Pm-3m HfRu(111) on P63/mmc BaAgP(0001)
functional: r2SCAN+rVV10 with HSE06 band edges
remark: this method failed a lab check: a barrier's change between two metals on one substrate
electron injection barrier: 0.53 eV
hole injection barrier: 0.21 eV

amorphous Sc0.8Si0.2O1.16N0.29 on GaN
functional: r2SCAN with hybrid band edges
remark: a learned potential made the glass; this method failed a lab check: barrier for electrons
electron barrier from GaN into Sc0.8Si0.2O1.16N0.29: 1.91 eV

Hf5Ga3 on top of 6H-SiC (0001)
functional: r2SCAN with HSE06 band edges
remark: this method failed its lab check
electron injection barrier: 0.76 eV
hole injection barrier: 2.15 eV

Cmcm ScGe2(010) on I4/mmm Ca4Sb2O(001)
functional: r2SCAN+rVV10 with HSE06 band edges
remark: this method failed a lab check: a barrier's change between two metals on one substrate
electron injection barrier: 0.63 eV
hole injection barrier: 0.73 eV